Simulation summary

[DFT-PBEsol] NbTi₂Sb (P4/mmm): elastic stiffness constant C13 = 82.55 GPa, elastic stiffness constant C33 = 279.8 GPa, elastic stiffness constant C44 = 76.05 GPa, ħω_p (directional average) = 3.928 eV, bare in-plane plasma frequency ω_p,ab = 3.675 eV, c-axis unscreened plasma energy = 4.389 eV
[rVV10] CdPbSe₂ (P3m1): elastic stiffness constant C13 = 19.95 GPa, elastic stiffness constant C33 = 71.26 GPa, elastic stiffness constant C44 = 4.24 GPa, Poisson's ratio (Voigt–Reuss–Hill average) = 0.392, v_L (polycrystal) = 2.608 km s⁻¹, polycrystalline transverse sound velocity = 1.100 km s⁻¹
[DFT-r2SCAN] YCaSe₂ (P4/mmm): elastic stiffness constant C13 = 19.02 GPa, elastic stiffness constant C33 = 164.2 GPa, elastic stiffness constant C44 = 31.31 GPa, Poisson's ratio (Voigt–Reuss–Hill average) = 0.237, v_L (polycrystal) = 5.118 km s⁻¹, polycrystalline transverse sound velocity = 3.003 km s⁻¹
[DFT (LDA)] PdNb (P4/mmm): elastic stiffness constant C13 = 167.4 GPa, elastic stiffness constant C33 = 367.3 GPa, elastic stiffness constant C44 = 130.6 GPa, Poisson's ratio (Voigt–Reuss–Hill average) = 0.331, v_L (polycrystal) = 5.722 km s⁻¹, polycrystalline transverse sound velocity = 2.879 km s⁻¹
[DFT-r2SCAN] Ga4PAs2Sb (I-4): elastic stiffness constant C13 = 48.93 GPa, elastic stiffness constant C33 = 114.2 GPa, elastic stiffness constant C44 = 55.98 GPa, Poisson's ratio (Voigt–Reuss–Hill average) = 0.235, Vickers hardness predicted by an empirical model = 6.841 GPa, v_L (polycrystal) = 5.044 km s⁻¹
[DFT-PBEsol] BaCuGa2 (R-3m): elastic stiffness constant C13 = 25.26 GPa, elastic stiffness constant C33 = 84.35 GPa, elastic stiffness constant C44 = 23.10 GPa, ħω_p (directional average) = 5.078 eV, bare in-plane plasma frequency ω_p,ab = 5.633 eV, c-axis unscreened plasma energy = 3.731 eV
[DFT-PBEsol] AuNi₃Fe₂ (P4/mmm): elastic stiffness constant C13 = 169.0 GPa, elastic stiffness constant C33 = 263.6 GPa, elastic stiffness constant C44 = 101.2 GPa, maximum local spin moment = 2.670 μ_B, Poisson's ratio (Voigt–Reuss–Hill average) = 0.331, v_L (polycrystal) = 5.232 km s⁻¹
[DFT-r2SCAN] BaEu4Li (P4/mmm): elastic stiffness constant C13 = 9.77 GPa, elastic stiffness constant C33 = 21.57 GPa, elastic stiffness constant C44 = 11.41 GPa, maximum local spin moment = 7.594 μ_B, Poisson's ratio (Voigt–Reuss–Hill average) = 0.246, v_L (polycrystal) = 2.162 km s⁻¹
[DFT-PBEsol] CoGaF₆ (R-3): elastic stiffness constant C13 = 30.51 GPa, elastic stiffness constant C33 = 118.2 GPa, elastic stiffness constant C44 = 57.05 GPa, maximum local spin moment = 3.090 μ_B, Poisson's ratio (Voigt–Reuss–Hill average) = 0.089, v_L (polycrystal) = 4.540 km s⁻¹
[DFT-PBEsol] VGeW (I4mm): elastic stiffness constant C13 = 161.2 GPa, elastic stiffness constant C33 = 384.2 GPa, elastic stiffness constant C44 = 77.21 GPa, Poisson's ratio (Voigt–Reuss–Hill average) = 0.323, v_L (polycrystal) = 5.351 km s⁻¹, polycrystalline transverse sound velocity = 2.736 km s⁻¹
[DFT-PBEsol] NaMg2AlTe4 (I-42m): elastic stiffness constant C13 = 28.48 GPa, elastic stiffness constant C33 = 29.79 GPa, elastic stiffness constant C44 = 14.35 GPa, Poisson's ratio (Voigt–Reuss–Hill average) = 0.370, v_L (polycrystal) = 3.371 km s⁻¹, polycrystalline transverse sound velocity = 1.530 km s⁻¹
[DFT-PBEsol] InCuAg₂ (F-43m): elastic stiffness constant C13 = 74.28 GPa, elastic stiffness constant C33 = 185.3 GPa, elastic stiffness constant C44 = 17.63 GPa, bare in-plane plasma frequency ω_p,ab = 8.658 eV, c-axis unscreened plasma energy = 8.667 eV, product of resistivity and electron mean free path in the ab plane = 8.771 10⁻¹⁶ Ω m²